DFT results

formula	symmetry	system	method	hole effective mass m_h* harmonically averaged over directions [m_e]	total energy per atom referenced to zero strain [meV per atom]	direction-averaged in-plane stress σ_ip (positive for tension) [GPa]
Ga3Al5N8	Cm	-0.5% (001) biaxial strain	GGA-PBEsol	0.634	0.700	-1.964